r2SCAN meta-GGA gives a neutral vacancy on the zinc sublattice (5-fold site) in Ba2Zn3In4Sn (P-4m2) (30 atoms/cell) an average displacement of first-nearest-neighbor atoms away from the defect site of -0.439 angstrom and a maximum atomic displacement in the host lattice of 2.399 angstrom.
BEEF-vdW gives In substituting for Mo (3-fold site) in HfMoCN (P31m) (1 in 9) a DOS near E_F (about ±0.4 eV) of 0.333 states/eV per atom.
MACE-MPA-0 (machine-learned potential) predicts that GdPd2Si (Pnma) has a volume of 18.1 Å³/atom.
r²SCAN+D3(BJ) predicts that a neutral sulfur-on-tin antisite (next to 4 S and 2 Se) in ordered SnS0.75SeTe0.25 (Pm) (24 atoms/cell) has an average displacement of first-nearest-neighbor atoms away from the defect site of 0.008 angstrom and a maximum atomic displacement in the host lattice of 0.545 angstrom.